First-principles data

Task: estimate the DD-PBE0 result for LaLiO2 in P4/nmm.
Answer: calculated electronic band gap 3.22 eV

Task: estimate the HSE06 hybrid DFT result for Bi3Ca3As2PS3 in Cm.
Answer: atomic volume 25.4 Å3/atom